Q: What does r2SCANh give for Ba23PdMo8O48 [P4/m]?
A: The computed E_g (direct) is 1.69 eV, the computed E_gap with SO coupling is 1.40 eV, the density is 6.12 g/cm^3 and the E_hull (compound itself excluded from the hull) is 39 meV/atom.

When SiC (P63mc) is measured, the density is 3.217 g/cm³ (6H, X-ray). When SiC (3C, F-43m) is measured, the smallest direct gap is 6.0 eV (298 K).
Q: What does HSE06+D3 give for moissanite-6H (SiC)?
A: The computed E_g (direct) is 4.13 eV, the density is 3.31 g/cm^3 and the E_hull (compound itself excluded from the hull) is -353 meV/atom.